Within PBE0-D3(BJ), the gas-phase reaction Zr(NEtMe)4 + H2S → Zr(NEtMe)3(SH) + HNEtMe (remark: not checked against measurements) is found to have a 298 K reaction enthalpy of -53.1 kJ mol⁻¹ and a ΔS(298 K, 1 bar) for the reaction of 27 J/(mol K). Si incorporated on the B sublattice (Si(B)) in cubic BN [F-43m] was studied in r²SCAN, where its closest silicon–nitrogen distance, charge state +1 equals 1.67 Å and its off-centre displacement of the Si atom at charge +1 equals 0.00 Å.